{"compound": "Pd1 S1 Se1", "space_group": "P2₁2₁2₁, orthorhombic", "method": "HSE06+D3", "net spin moment [μB per atom]": 0.00}
{"compound": "As4 Os1 Ru1", "space_group": "P2/m, monoclinic", "method": "r2SCAN", "formation enthalpy [eV per atom]": -0.37}
{"compound": "As1 Cu1 Rb2 Se4", "space_group": "Fddd, orthorhombic", "method": "r2SCAN+rVV10", "average volume per atom [Å3/atom]": 29.4}
{"compound": "I11 K2 Mo2 Tl3", "space_group": "C2/m, monoclinic", "method": "r2SCAN+rVV10", "crystallographic density Dx [g/cm^3]": 5.00, "E_compound − E_competing phases [meV per atom]": 73, "atomization energy per atom [eV per atom]": 2.76}
{"compound": "Ho1 In1 Rh1", "space_group": "P6̄2m, hexagonal", "method": "r2SCAN", "remark": "4f levels left out", "average binding energy of interstitial H [eV per atom]": 0.61, "volumetric swelling on hydrogen uptake [%]": 2.0, "incorporated H content x (atoms/f.u.)": 0.67, "E_hull of the H-filled phase (that phase excluded from the hull) [meV per atom]": -10, "average binding energy of inserted H [eV]": 0.61}
{"compound": "Fe1 Ge1 N2", "space_group": "Pna2₁, orthorhombic", "method": "r2SCAN", "crystallographic density Dx [g/cm^3]": 5.69, "atomization energy per atom [eV per atom]": 4.63}
{"compound": "Al5 Be4 In3 S16", "space_group": "Pm, monoclinic", "method": "r2SCAN", "remark": "without LO-TO splitting", "highest phonon wavenumber at q = 0 (without LO–TO splitting) [cm⁻¹]": 622}
{"compound": "Rb3Mg4Sb5O18", "space_group": "C2", "system": "no spin", "method": "r2SCAN+rVV10", "K0 [GPa]": 56}
{"compound": "scheelite-type potassium pertechnetate", "system": "without spin polarization", "method": "r2SCAN", "crystallographic density Dx [g/cm^3]": 3.31, "atomization energy per atom [eV per atom]": 4.93}
{"compound": "Mn2FeCl6", "space_group": "Pnnm", "system": "transition: Néel", "method": "r2SCAN+U+rVV10 fit to orders, Monte Carlo", "antiferromagnetic ordering temperature T_N by total-energy mapping [K]": 104}
{"compound": "Ir1 P1 Ti1", "space_group": "Pnma, orthorhombic", "method": "PBE", "net spin moment [μB per atom]": 0.00}
{"compound": "sodium hydrogen selenide", "space_group": "P3₁12, trigonal", "method": "HSE06", "theoretical band gap Eg [eV]": 3.32}
{"compound": "O4 Ra2 Sn1", "space_group": "I4/mmm, tetragonal", "method": "HSE06", "average volume per atom [Å3/atom]": 17.3}
{"compound": "Cl1 I1 Zr1", "space_group": "C2/m, monoclinic", "method": "r2SCAN+rVV10", "crystallographic density Dx [g/cm^3]": 5.20, "E_compound − E_competing phases [meV per atom]": 26, "atomization energy per atom [eV per atom]": 4.43}
{"compound": "Ba1 Cu2 Se4 Th1", "space_group": "C2/m, monoclinic", "system": "gap: HSE06, wavelength: 589, thickness: 500", "method": "an independent-particle absorption spectrum (r2SCAN+rVV10, shifted to HSE06's gap)", "theoretical absorption onset offset E_onset − Eg [eV]": 0.55, "index of refraction at 589 nm": 2.98, "optical birefringence at 589 nm": 0.035}
{"compound": "Ag1 Ba1 Sb1", "space_group": "P6₃/mmc, hexagonal", "method": "PBE", "formation enthalpy [eV per atom]": -0.80}